DFT results

r²SCAN+rVV10 run on shorted Rh(110)/t-HfO2(100) (P42/nmc)/Rh(110) capacitor, 8 cation planes thick, clamped to the polar phase's lattice, pseudocubic indices, fourfold axis in the plane along the polar phase's long axis, fcc Rh strained to fit the film, abrupt single-domain model, at the wider of its two interfaces (remark: not checked against measurements; the film reconstructed here) finished: distance from the film's outermost cations to the electrode's first plane = 2.74 Å, buckling of the electrode's first plane = 0.30 Å, Bader charge of the nearer half of the electrode = 0.23 e/nm², mean Bader charge of the film's outermost O = -1.20 e, greatest height of the film's O beyond its outermost cations = 1.06 Å
r²SCAN-D4//ωB97X-D3(BJ) run on the gas-phase dissociative electron attachment e⁻ + Co(CO)(NO)(thf) → Co(CO)(thf) + NO⁻, thf: tetrahydrofuran (remark: not checked against measurements) finished: thermochemical threshold energy at 0 K = 2.05 eV
PBEsol ΔSCF on r²SCAN+rVV10 geometries run on bare (10-10) face of GaN, surface Ga atom (bonded to 3 N, and to Cl of the adsorbate; 0.1 Å below the adsorbate-free surface's top heavy atom) beside reacted AlMe2Cl (split into CH3AlCl (on Ga and N) and CH3 (on Ga)), adsorbed at an areal density of 1.01/nm² (remark: its lab check passed, but had no case like this; other products may be lower) finished: core-level Ga 2p3/2 binding-energy shift (relative to the substrate's own line) = 0.47 eV
B2GP-PLYP-D3(BJ)//ωB97X-D3(BJ) run on the gas-phase ion-pair formation e⁻ + LaH(OiPr)2 → LaH(OiPr)⁺ + OiPr⁻ + e⁻ (remark: not checked against measurements) finished: thermochemical threshold energy at 0 K = 8.18 eV
DD-PBE0 on HSE06 geometries run on Si (silicon), C–Bi defect pair (CSi–BiSi), charge 0, spin 1/2, about C3v symmetry, nucleus: Si with 3 Si at 2.33 to 2.34 Å and 1 Bi at 2.65 Å, 4.42 Å from the atom with the most spin, mean of 3 alike finished: net spin on the atom (in its Voronoi cell) = 0.079 electrons
RPBE on r²SCAN geometries run on interstitial Rh in amorphous Ru46W28N26, atom relaxed after insertion at the largest voids, unweighted mean over sites (remark: the same calculation in r2SCAN missed its lab check; a learned potential made the glass; the glass settled further at some sites; an estimate, as the glass settled further at some sites; single hops understate the barrier to diffusion) finished: solution energy at the easiest hop's saddle (against bulk Rh) = 1.86 eV
DFT-PBEsol run on α-cristobalite SiO2(101) slab bearing 4.9 single silanols (≡Si-OH) per square nanometer of surface, band of the Si-O stretch of O bonded to In and Si (one mode per cell) at the reacting site after the step In-O-H* + HfCl4 → In-O-HfCl3* + HCl (earlier: InMe3 binds at O-H and loses Me as CH4, then H2O replaces the grafted group's Me with OH, releasing CH4 (twice)), computational cell 1.6 nm² in area (remark: not checked against measurements; another conformer than in r2SCAN+rVV10; the product may have lower forms) finished: infrared intensity (per cell, field normal to the surface) = 160 km/mol
DFT-HSE06 run on β-Ga2O3 (C2/m), Mg on Ga's site next to a vacancy of Ga, on the Ga site with 4 O neighbours at a mean 1.84 Å and the Ga site with 6 O neighbours at a mean 2.00 Å, net spin 2 μB at charge -2 and 1 μB at charge -3, in a metastable form at charge -3 (remark: the pair isn't bound at some charges; the host also self-traps holes; its two charges lie on unlike sites; from an extrapolated curve; such barriers missed their lab check, and real ones can be far lower) finished: classical capture barrier from the configuration-coordinate curves (hole capture at charge -3) = 0.47 eV
r²SCAN+rVV10 run on non-crystalline InGaZnO4 carrying 6.9 OH per nm² of surface, C atom (in C5H14NOSn; bonded to H, 2 C and Sn) of the adsorbed product of the step O-Sn(iPr)(NMe2)2* + H2O → O-Sn(iPr)(NMe2)(OH)* + HNMe2 (earlier: Sn(iPr)(NMe2)3 binds at O-H and loses NMe2 as HNMe2), adsorbed at an areal density of 0.86/nm² (remark: one small patch, and a learned potential made the glass; the surface is metastable, as it has a lower form; the product may have lower forms) finished: bond length C-H = 1.09 Å, shortest bond length C-C = 1.52 Å, longest bond length C-C = 1.53 Å, bond length C-Sn = 2.16 Å, height above the adsorbate-free surface's top heavy atom = 2.7 Å
LAK on r²SCAN geometries run on amorphous Ga-Zn oxide (Ga:Zn = 2:1), O atom (bonded to 2 Ga and 1 Zn; 2.50 Å from the defect) at an O vacancy holding one H (charge +1; as H on metal; the missing O was bonded to 3 Ga; nearest metals Ga at 1.6 Å, Ga at 2.2 Å, Ga at 2.7 Å, Zn at 3.2 Å and Ga at 3.5 Å) (remark: such values missed their lab check; a learned potential made the glass; the sign means little, as η is near 1) finished: quadrupole coupling C_Q of ¹⁷O = 4.19 MHz
HSE06+D3(BJ)//r²SCAN+rVV10 run on 6-atom Zn cluster on clean beta-phase Si3N4(0001), putative global minimum, unreacted with the surface (remark: the same calculation in r2SCAN+rVV10 missed its lab check; the surface is metastable, as it has a lower form; the flat form isn't level) finished: binding energy per atom against free atoms (positive if bound) = 1.93 eV, energy to split into adsorbed clusters of 4 and 2 atoms = 0.32 eV
harmonic transition-state theory on RPBE//rev-vdW-DF2 run on reaction Ru(Me-amd)2(CO)2* → Ru(Me-amd)2(CO)* + CO* on Ru(10-15) precovered with 5.9 Al per nm², 1.69 nm² cell, Me-amd: N,N'-dimethylacetamidinate (remark: only an estimate, as no saddle converged; may be too fast, as any rise to the separated fragments isn't counted; further bonds break past the saddle) finished: log10 of the forward rate constant in s⁻¹ (200 °C) = 10.7, log10 of the forward rate constant in s⁻¹ (300 °C) = 11.2, log10 of the forward rate constant in s⁻¹ (400 °C) = 11.6, log10 of the reaction probability per collision from the gas (300 °C) = -5.0
DFT (LDA) run on wurtzite Al0.67Sc0.33N alloyed with Ca and Hf at 4.17% and 4.17% of the cation sites, respectively, zero pressure, single Al28Sc16Hf2Ca2N48 SQS realization, uniform (no nucleation or domain walls) switching through the layered hexagonal structure (remark: not checked against measurements) finished: switching barrier = 32.7 meV per formula unit, energy of the reversed state relative to the start, with the dopants left in place = 12.0 meV per formula unit, spontaneous polarization (half the charge switched along c) = 99.1 μC/cm²
DD-r²SCAN run on HfZrO4 (HZO) (Pc), Sb at the Hf position (SbHf), total magnetic moment 1 μB for q = 0 and 0 μB for q = -1 (remark: one charge is never the lowest (negative U); the host also self-traps holes; such values missed their lab check) finished: emission width at 0 K (hole capture at charge -1) = 0.55 eV
DD-PBE0 on HSE06 geometries run on sapphire (alumina), Zr–Mg defect pair (ZrAl–MgAl), charge -1, spin 1/2, about C1 symmetry, nucleus: Zr with 6 O at 1.97 to 2.21 Å, part of the defect and with the most spin (remark: hardly checked against measurements for such a metal; much of the isotropic part may be the PAW potential's error; the isotropic part is numerically unsure by about 3 MHz; the orbital term is left out, and may be large; the isotropic part lacks core polarization) finished: isotropic ⁹¹Zr hyperfine coupling a = 164 MHz
DFT-PBEsol run on Al (aluminum) (Fm-3m), sulfur atoms randomly occupying aluminum lattice sites, 12.0 for every 100 atomic sites of the perfect crystal (remark: the lattice partly rebuilt itself on relaxing; a cell changed shape, which a film might not allow) finished: typical distance from S to the nearest S = 3.27 Å, typical distance from S to the nearest Al = 2.35 Å, typical distance from Al to the nearest Al = 2.73 Å
optB88-vdW//rev-vdW-DF2 run on CH2CCHNCH* → CH2CCHN* + CH* on the Al/Cu-terminated θ-CuAl2(101) surface (remark: the same calculation in rev-vdW-DF2 missed its lab check; the surface itself rearranges) finished: activation barrier from the adsorbed reactant = 1.17 eV
DD-PBE0 on HSE06 geometries run on baddeleyite-type hafnium oxide, vacancy–W defect pair (VO–WHf), charge +1, spin 1/2, on the O site with 4 Hf at a mean 2.20 Å, about C1 symmetry, nucleus: Hf with 6 O at 2.03 to 2.25 Å, 3.38 Å from the atom with the most spin (remark: hardly checked against measurements for such a metal; the isotropic part lacks core polarization) finished: isotropic ¹⁷⁷Hf hyperfine coupling a = -8.32 MHz, axial ¹⁷⁷Hf hyperfine coupling b (A∥ = a + 2b) = -1.23 MHz
DFT-HSE06 run on As vacancy near the interface of pseudomorphic In0.5Al0.5As on In0.5Ga0.5As(001), In0.5Al0.5As side of interface 1, d = 5.1 Å, NN = 2 Al + 2 In (remark: one site in one model; the defect moves or rebonds away from this site; includes a wider rearrangement of the stack; not converged with the cell's size; this method missed its lab check) finished: effective correlation energy U (charge -2) = -0.20 eV
transition-state theory on PBEsol run on Ni adatom on Rh(111) (remark: the same calculation in r2SCAN+rVV10 missed its lab check on barriers) finished: rate per path of hopping in the easiest direction (25 °C) = 7.7e+09 s⁻¹, rate per path of hopping in the easiest direction (100 °C) = 2.4e+10 s⁻¹, rate per path of hopping in the easiest direction (250 °C) = 9e+10 s⁻¹
r²SCAN + transition-state theory run on F occupying the oxygen site in amorphous 1:4:1 In-Ga-Zn oxide, average over sites (remark: a learned potential made the glass; not checked against measurements; a lower hop is often missed; one hop doesn't show how mobile it is) finished: log10 of the lowest-barrier hop's rate per second (charge +1, F moves to another place, at 100 °C) = -8.6, log10 of the lowest-barrier hop's rate per second (charge +1, F moves to another place, at 250 °C) = -2.5, log10 of the lowest-barrier hop's rate per second (charge +1, F moves to another place, at 400 °C) = 0.9
DFT-r2SCAN run on V_O + 2 H near the a-SiO2/a-InGaZnO4 interface, a-SiO2 side of interface 1, d = 5.6 Å (remark: one site in one model; includes a wider rearrangement of the stack; an unsure charge correction; the passivant doesn't stay bonded at the defect; not checked against measurements) finished: binding energy (positive if bound) relative to 2 free H atoms (Fermi level at the VBM of amorphous InGaZnO4) = 7.66 eV, binding energy (positive if bound) relative to 2 free H atoms (Fermi level at mid-gap of amorphous InGaZnO4) = 6.15 eV, binding energy (positive if bound) relative to 2 free H atoms (Fermi level at the CBM of amorphous InGaZnO4) = 4.64 eV
r²SCAN ΔSCF on r²SCAN+rVV10 geometries run on fluorinated bixbyite Y2O3(111) at a bridging F coverage of 3.1 nm⁻², surface Y atom (bonded to 5 O, and to 2 O of the adsorbate; 1.4 Å below the adsorbate-free surface's top heavy atom) beside reacted hexafluoroacetylacetone (enol) (split into C5HF6O2 (on Y) and H (on O)), adsorbed at an areal density of 0.52/nm² (remark: its lab check passed, but had no case like this; other products may be lower; less sure for a transition metal in a compound) finished: core-level Y 3d5/2 binding-energy shift (relative to the substrate's own line) = 0.55 eV, initial-state part of the Y 3d5/2 shift (relative to the substrate's own line) = 0.49 eV, final-state (screening) part of the Y 3d5/2 shift (relative to the substrate's own line) = 0.06 eV
PW6B95-D3(BJ)//ωB97X-D3(BJ) run on gas-phase protolysis Rh(CH2CHCH2)3 + CH3C(O)OH → Rh(CH2CHCH2)2(CH3C(O)O) + CH3CHCH2 (remark: the same calculation in ωB97M-V missed its lab check on activation energies; part of the path wasn't followed, so the barrier may be higher) finished: activation enthalpy at 298 K (from separated reactants, singlet path) = 55.9 kJ/mol